Crystal	Space group	Case	Theory	Remark	Result
Ca2Ga3Al(010) surface	Cm	6.7 Å film	LDA	doubtful	average DOS within approximately ±0.2 eV of the Fermi level 0.568 states/eV per atom
YGaGe(11-20) surface	P3m1	10.3 Å film	HSE	-	calculated VBM–CBM gap 0.00 eV
Ti3Ta3C4Si2	P-3m1	neutral antisite Ti on the Ta sublattice (Ti_Ta) (3-fold site), 48-atom cell	r²SCAN	-	average outward movement of the atoms coordinating the defect site -0.011 angstrom; maximum host-atom displacement Δr_max 0.068 angstrom
BaPdGe(001) surface	P213	13.5 Å film	rev-vdW-DF2	-	vacuum work function 3.27 eV